First-principles data

At the r2SCAN on HSE06 geometries level, Hf on Si's site next to interstitial H in α-quartz SiO2 (space group P3221) (charge 0, spin 1/2, about C1 symmetry, nucleus: Si with 4 O at 1.60 to 1.62 Å, 3.7 Å from the atom with the most spin) (remark: this charge is never the stable one; the isotropic part lacks core polarization) shows an isotropic hyperfine interaction with the ²⁹Si nucleus of -6.77 MHz and an axial component b of the ²⁹Si hyperfine tensor (A∥ = a + 2b) of -0.90 MHz.